Computed values

compound; case; functional; Seebeck coefficient at 600 K (doping 1e+18 per cm³) [μV/K]; Seebeck coefficient at 600 K (doping 1e+19 per cm³) [μV/K]; Seebeck coefficient at 600 K (doping 1e+20 per cm³) [μV/K]; Seebeck coefficient at 600 K (doping 1e+21 per cm³) [μV/K]
alpha-BeCl2; holes; HSE06+SOC; 783; 584; 386; 193